Q: What does PBEsol give for W substituting for Al at the Σ5 (310)[001] symmetric tilt grain boundary in CsCl-type IrAl (one solute atom per 0.85 nm²) (remark: not checked against measurements)?
A: The ΔE_seg for the lowest-energy segregation site, bulk IrAl substitutional reference (negative = attractive) is -2.26 eV.